PBE run on Ti2CN (P-3m1), Hf substituting for Ti, 25% Hf finished: lattice constant a = 3.056 Å, lattice constant c = 5.208 Å, mean distance from the doped site to its 6 nearest neighbours = 2.253 Å, change in volume per atom = 5.840 %